formula & space group & method & 248 nm k value of the film & 248 nm refractive index (RI) of the film \\
\hline
UAlGe₂ & P4/mmm, #123 & r2SCAN, with independent particles & 2.69 & 2.13 \\
ZnBa$_{3}$O$_{4}$ & Pnma, #62 & r2SCAN with the gap of HSE06, with independent particles & 0.28 & 2.16 \\
VNiTe$_{2}$ & Pmna, #53 & r2SCAN, with independent particles & 1.71 & 2.15 \\
Th$_{4}$SbTe$_{3}$ & P4/mmm, #123 & r2SCAN+rVV10, with independent particles & 2.43 & 2.49 \\